| Compound | Symmetry | System | Method | Remark | A_iso(¹⁷⁷Hf) [MHz] | Axial part (A∥ − A_iso)/2 of the ¹⁷⁷Hf hyperfine tensor [MHz] |
|---|---|---|---|---|---|---|
| m-HfO2 | - | substitutional carbon impurity at the oxygen site, charge +3, spin 1/2, on the O site with 3 Hf at a mean 2.08 Å, about C1 symmetry, nucleus: Hf with 6 O at 2.06 to 2.19 Å and 1 C at 2.31 Å, 2.31 Å from the atom with the most spin | r2SCAN on HSE06 geometries | the isotropic part lacks core polarization | 16.6 | 10.6 |
| HfZrO4 | Pc | hydrogen–vacancy defect pair (H_i–V_O), polar orthorhombic phase, Hf and Zr in alternate (001) planes, charge -2, spin 1/2, on the O site with 1 Hf and 2 Zr at a mean 2.11 Å, about C1 symmetry, nucleus: Hf with 7 O at 2.02 to 2.28 Å, 3.39 Å from the atom with the most spin | r2SCAN on HSE06 geometries | hardly checked against measurements for such a metal; the isotropic part lacks core polarization | -6.20 | -0.54 |